DFT results

formula, system, method, remark, result
Ru(0001) surface with a 1/4 ML p(2×2) oxygen adlayer in hcp hollow sites, "Cl atom (in Cl4W; bonded to W, and to 2 Ru of the surface; Cl-W 2.57 Å, Cl-surface Ru 2.51 to 2.62 Å) of reacted WCl6 (split into Cl4W (on O and Ru) and 2 × Cl (on Ru)), coverage 0.99 per nm²", RPBE ΔSCF on r2SCAN+rVV10 geometries, not checked against measurements; other products may be lower, "Cl 2p3/2 BE shift (after adding the work function of the surface without adsorbates, reference: Cl attached to W in WCl6 vapor) -1.57 eV"
"chlorinated rutile TiO2(110), with 2.6 terminal Cl and 2.6 bridging Cl per nm²", "surface Ti atom (bonded to 5 O, and to Br of the adsorbate; 2.4 Å below the adsorbate-free surface's top heavy atom) beside reacted HBr (split into Br (on Ti) and H (on O)), coverage 0.87 per nm²", r2SCAN on r2SCAN+rVV10 geometries, other products may be lower, Bader atomic charge q(Ti) in the electronic ground state 2.25 e